First-principles data

PBEsol+DMFT run on Cu2Sb-type MnAlGe in P4/nmm finished: largest long-lived d-shell local moment in the paramagnetic state = 1.790 Bohr magnetons, maximum equal-time d-shell moment = 2.479 Bohr magnetons